DFT results

crystal & case & method & remark & thermochemical threshold energy at 0 K [eV] \\
\hline
F⁺ fragment ion production via e⁻ + TaF5(AsH3) → TaF4(AsH3) + F⁺ + 2e⁻ in the gas phase & - & PBE0-D3(BJ)//ωB97X-D3(BJ) & not checked against measurements & 23.46 \\
gas-phase DI channel e⁻ + AgCl(NH3) → 2e⁻ + Ag(NH3)⁺ + Cl & - & r2SCAN-D4//ωB97X-D3(BJ) & not checked against measurements & 10.26 \\
gas-phase DI channel e⁻ + GeHBr → 2e⁻ + GeH⁺ + Br & - & CCSD(T)//ωB97X-D3(BJ) & not checked against measurements & 11.16 \\
gas-phase ion-pair formation e⁻ + TaCl5(SMe2) → TaCl4(SMe2)⁺ + Cl⁻ + e⁻ & - & ωB97M-V//ωB97X-D3(BJ) & not checked against measurements & 6.68 \\
gas-phase ion-pair formation e⁻ + WF6(SMe2) → WF5(SMe2)⁺ + F⁻ + e⁻ & - & ωB97M-V//ωB97X-D3(BJ) & not checked against measurements & 8.50 \\
the gas-phase dissociative ionization e⁻ + Mo(OH)3 → Mo(OH)2⁺ + OH + 2 e⁻ & - & B2GP-PLYP-D3(BJ)//ωB97X-D3(BJ) & not checked against measurements & 11.43 \\
gas-phase dissociative ionization e⁻ + BHEt2 → BEt2 + H⁺ + 2 e⁻ & - & r2SCAN-D4//ωB97X-D3(BJ) & not checked against measurements & 17.80 \\
H⁻ formation from gaseous CoH(CO) by electron-induced ion-pair dissociation, leaving Co(CO)⁺ & - & PBE0-D3(BJ)//ωB97X-D3(BJ) & not checked against measurements & 9.20 \\
electron-induced heterolytic cleavage of gas-phase Mg(O2CH) into the Mg cation and the O2CH anion & - & ωB97M-V//ωB97X-D3(BJ) & not checked against measurements & 7.72 \\
electron ionization of gaseous TiF4(CO) with neutral loss of TiF4 to leave CO⁺ and 2 free electrons & - & PBE0-D3(BJ)//ωB97X-D3(BJ) & not checked against measurements & 14.11 \\
gas-phase DI channel e⁻ + CHF2O → 2e⁻ + HCOF⁺ + F & parent molecule: difluoromethoxy radical & PBE0-D3(BJ)//ωB97X-D3(BJ) & not checked against measurements & 13.36 \\
the gas-phase dissociative ionization e⁻ + Rh(NH2) → Rh + NH2⁺ + 2 e⁻ & - & B2GP-PLYP-D3(BJ)//ωB97X-D3(BJ) & not checked against measurements; a ground state's spin is unsure; an atom's spin-orbit lowering may be too small & 13.57 \\
F atom loss from gaseous CF3CHFCHF2 upon electron attachment, with rearrangement of the CF3CHFCHF⁻ fragment & parent molecule: 1,1,1,2,3,3-hexafluoropropane & B2GP-PLYP-D3(BJ)//ωB97X-D3(BJ) & not checked against measurements & 2.19 \\
gas-phase electron-impact dissociative ionization e + Ru(NH2)3 → Ru(NH2)2⁺ + NH2 + 2e & - & r2SCAN-D4//ωB97X-D3(BJ) & not checked against measurements & 10.55 \\
gas-phase dissociative ionization e⁻ + Ru(allyl)2 → Ru(allyl) + allyl⁺ + 2 e⁻ & - & CCSD(T)//ωB97X-D3(BJ) & not checked against measurements; a ground state's spin is unsure & 11.47 \\
gas-phase dissociative ionization e⁻ + VMe2 → VMe⁺ + CH3 + 2 e⁻ & - & ωB97M-V//ωB97X-D3(BJ) & not checked against measurements; a structure keeps a stray imaginary mode & 9.14 \\
dissociative attachment process e + RuO3F2 → F⁻ + RuO3F in the gas phase & - & r2SCAN-D4//ωB97X-D3(BJ) & not checked against measurements; the double hybrid and the other functionals disagree & -1.01 \\
gas-phase DI channel e⁻ + MoF5(OH) → 2e⁻ + MoF4(OH)⁺ + F & - & PBE0-D3(BJ)//ωB97X-D3(BJ) & not checked against measurements; a structure keeps a stray imaginary mode & 12.90 \\
process e⁻ + CF3CF2CHF2 → CHF2CF2⁻ + CF3 (DEA, gas phase) & parent molecule: 1,1,1,2,2,3,3-heptafluoropropane & B2GP-PLYP-D3(BJ)//ωB97X-D3(BJ) & not checked against measurements & 2.33 \\
gas-phase dissociative electron attachment e⁻ + MoCp → Mo⁻ + Cp & - & ωB97M-V//ωB97X-D3(BJ) & not checked against measurements & 1.76 \\
F⁻ + Mg channel in DEA to gaseous MgF & - & CCSD(T)//ωB97X-D3(BJ) & not checked against measurements & 1.16 \\
dissociative attachment process e + TaH4 → H⁻ + TaH3 in the gas phase & - & ωB97M-V//ωB97X-D3(BJ) & not checked against measurements & 2.29 \\
the gas-phase dissociative ionization e⁻ + C3H6 → CH3CCH2⁺ + H + 2 e⁻ & parent molecule: propene & B2GP-PLYP-D3(BJ)//ωB97X-D3(BJ) & this method's mean absolute error is over its lab check's limit & 11.96 \\
dissociative electron attachment to gas-phase SiFBr2 yielding SiBr2⁻ + F & - & B2GP-PLYP-D3(BJ)//ωB97X-D3(BJ) & not checked against measurements & 3.21 \\
dissociative attachment process e + ZnHBr → H⁻ + ZnBr in the gas phase & - & PBE0-D3(BJ)//ωB97X-D3(BJ) & not checked against measurements & 2.60 \\
gas-phase dissociative ionization e⁻ + InH3(SMe2) → InH3⁺ (as loosely held pieces) + Me2S + 2 e⁻ & - & B2GP-PLYP-D3(BJ)//ωB97X-D3(BJ) & not checked against measurements & 10.18 \\
gas-phase dissociative ionization e⁻ + InBr3(SMe2) → InBr3 + Me2S⁺ + 2 e⁻ & - & B2GP-PLYP-D3(BJ)//ωB97X-D3(BJ) & not checked against measurements & 9.69 \\
fragmentation of a free CrH molecule into the Cr⁻ anion and atomic hydrogen upon electron capture & - & ωB97M-V//ωB97X-D3(BJ) & not checked against measurements & 1.69 \\
gas-phase dissociative ionization e⁻ + SnF4(OMe2) → SnF4⁺ + Me2O + 2 e⁻ & - & B2GP-PLYP-D3(BJ)//ωB97X-D3(BJ) & not checked against measurements & 15.18 \\
gas-phase electron-impact dissociative ionization e + TiF2(OH) → TiF2⁺ + OH + 2e & - & PBE0-D3(BJ)//ωB97X-D3(BJ) & not checked against measurements & 12.94 \\
gas-phase dissociative electron attachment e⁻ + Rh(C5Me5)(cod) → Rh(C5Me5)⁻ + cod & cod: 1,5-cyclooctadiene & r2SCAN-D4//ωB97X-D3(BJ) & not checked against measurements & 3.30 \\
the gas-phase dissociative electron attachment e⁻ + GeBrI2 → GeI2⁻ + Br & - & CCSD(T)//ωB97X-D3(BJ) & not checked against measurements & -0.29 \\